{"formula": "non-crystalline In–Ga–Zn oxide with [In]:[Ga]:[Zn] = 1:1:4", "case": "Zn atom (neighbours O at 1.90, 1.93 and 2.01 Å; nearest metal Zn at 2.75 Å; 1.76 Å from the defect) at an O vacancy (charge +1; the missing O was bonded to 1 In and 2 Zn; nearest metals Zn at 1.8 Å, In at 1.9 Å, Zn at 1.9 Å, Zn at 2.9 Å and In at 3.0 Å)", "xc": "r2SCAN", "remark": "a learned potential made the glass; this form is never the stable one in HSE06", "site-projected s spin magnetisation (PAW sphere) [electrons]": 0.019, "l = 1 projected spin population in the atom's PAW augmentation sphere [electrons]": 0.037, "atomic d spin population ρ_d within the PAW radius [electrons]": 0.012}
{"formula": "α-quartz SiO₂", "sg": "P3₂21", "case": "silicon-site copper, charge -1, spin 1, about C2 symmetry, nucleus: O with 1 Si at 1.58 Å and 1 Cu at 1.81 Å, 1.81 Å from the atom with the most spin, mean of 2 alike", "xc": "PBEsol on HSE06 geometries", "¹⁷O hyperfine coupling (A_xx + A_yy + A_zz)/3 [MHz]": -12.6, "anisotropic ¹⁷O hyperfine coupling constant b (A∥ = a + 2b) [MHz]": -10.1, "C_Q(¹⁷O) [MHz]": -3.55, "atomic spin population (Voronoi partitioning) [electrons]": 0.187}
{"formula": "H/Ge(111)", "case": "neutral B atom on Ge's site, 1.25 nm² surface cell", "xc": "HSE06-D3(BJ)//r²SCAN+rVV10", "remark": "r2SCAN+rVV10 missed its lab check", "segregation energy from the eighth atomic layer to the top atomic layer (negative if favourable) [eV]": -0.39, "segregation energy from the eighth atomic layer to the second atomic layer (negative if favourable) [eV]": -0.12, "segregation energy from the eighth atomic layer to the third atomic layer (negative if favourable) [eV]": -0.04, "segregation energy from the eighth atomic layer to the fourth atomic layer (negative if favourable) [eV]": 0.01, "segregation energy from the eighth atomic layer to the top atomic layer, with that site's H gone to the gas as ½ H2 (negative if favourable) [eV]": 0.49}
{"formula": "H at the CSL interface of Ir(111) with two graphene layers", "case": "a single solute atom per 0.83 nm², 13:16 in-plane cell ratio, misoriented by 13.9°, graphene strained -0.5%/-0.5%", "xc": "rev-vdW-DF2", "remark": "the same calculation in r2SCAN missed its lab check; an idealized interface, with no sites tried inside the graphene", "Rice-Wang cohesion enhancement per segregant atom on the graphene fracture face (negative values indicate embrittlement) [eV]": 1.87}
{"formula": "hydrogen-covered germanium (001)-2×1 surface with its in-plane lattice parameter changed by −1.5%", "case": "reaction H* + H* → H2(g) (recombinative desorption) with one atom from each of two neighbouring top atoms that aren't dimerised (GeH-H and GeH-H), 2.48 nm² surface cell", "xc": "transition-state theory on r²SCAN+rVV10", "remark": "this method missed its lab check on barriers; a lower path may exist", "log10 k (k in s⁻¹) at 300 °C": -2.7, "log10 k (k in s⁻¹) at 400 °C": 0.1, "log10 k (k in s⁻¹) at 500 °C": 2.1}
{"formula": "pristine (1̄11) facet of monoclinic-phase ZrO₂", "case": "ordered monolayer of the sulfonic acid C18H38O3S (R-SO3H → RSO3* + H*, R = octadecyl, H* on a surface anion)", "xc": "r²SCAN+rVV10 on rev-vdW-DF2 geometries", "remark": "not checked against measurements; a small difference, which magnifies errors", "reaction energy per additional molecule as coverage goes from 2.25 to 4.51 nm⁻² (negative if favourable) [eV]": -3.2}
{"formula": "dissociation step *COH → *OH + *C on the (111) facet of Cu", "xc": "harmonic transition-state theory on optB88-vdW//rev-vdW-DF2", "remark": "the same calculation in rev-vdW-DF2 missed its lab check on barriers", "decadic logarithm of the forward rate coefficient in s⁻¹ at 200 °C": -8.9, "decadic logarithm of the forward rate coefficient in s⁻¹ at 300 °C": -5.0, "decadic logarithm of the forward rate coefficient in s⁻¹ at 400 °C": -2.3}
{"formula": "Al_3/θ-TaN(0001) with 1 ML NH occupying the next N sites", "case": "unreacted adsorbed state", "xc": "PBEsol", "remark": "the same calculation in r2SCAN+rVV10 missed its lab check; an idealized termination", "energy of the heaped or upright form less the flat-lying form [eV]": -0.10}
{"formula": "interstitial H solute at the [001] Σ5 (310) symmetric tilt grain boundary in L1₂-structured Al₃Sc", "case": "optimal segregation site, A = 1.06 nm² per solute atom", "xc": "r2SCAN", "solute-to-nearest-Al distance for the H solute [Å]": 1.89, "solute-to-nearest-Sc distance for the H solute [Å]": 2.03, "atoms-in-molecules (AIM) charge of the H solute atom [e]": -0.89, "Voronoi polyhedral volume of the H solute atom [Å³]": 10.9}
{"formula": "H interstitial near SiO₂ on both polar faces of GaN", "case": "2.2 Å into GaN from interface 2, N face (0001̄) of GaN against SiO₂, bonded to 1 N at charge +1 and to 3 Ga at charge -1", "xc": "r2SCAN", "remark": "one site in one model; one charge is only metastable; the same calculation in HSE06 missed its lab check", "defect transition level (+1/0) above E_V of GaN [eV]": 3.69, "defect transition level (+1/-1) above E_V of GaN [eV]": 2.43}
{"formula": "amorphous In-Zn oxide (In:Zn = 1:5)", "case": "Zn atom (with a share of the trapped electrons; neighbours O at 1.95 and 2.03 Å; H at 1.78 Å; nearest metal Zn at 2.42 Å; 1.78 Å from the defect) at an O vacancy holding one H (charge -1; as H on metal; the missing O was bonded to 4 Zn; nearest metals Zn at 1.8 Å, Zn at 1.9 Å, Zn at 2.2 Å, Zn at 2.8 Å and Zn at 3.4 Å)", "xc": "r2SCAN", "remark": "a learned potential made the glass; it may ionize in a larger cell; metals trap two of the electrons, and in HSE06 such forms are almost never as stable as charge +1", "change in atomic-sphere s occupancy Δn_s (same atom, with the defect minus without)": 0.08}
{"formula": "amorphous Ga-Zn mixed oxide with a molar Ga-to-Zn ratio of 1:5", "case": "Zn atom (with a share of the trapped electrons; neighbours O at 1.92 and 2.00 Å; nearest metal Ga at 2.34 Å; 4.21 Å from the defect) at an O vacancy holding one H (charge -1; as H on metal; the missing O was bonded to 2 Ga and 1 Zn; nearest metals Ga at 1.7 Å, Zn at 1.8 Å, Ga at 2.5 Å, Zn at 3.1 Å and Zn at 3.3 Å)", "xc": "HSE06 on r²SCAN geometries", "remark": "such values missed their lab check; a learned potential made the glass; metals trap two of the electrons, and in HSE06 such forms are almost never as stable as charge +1", "electric quadrupole interaction constant C_Q(⁶⁷Zn) [MHz]": 47.9, "electric field gradient asymmetry parameter": 0.34}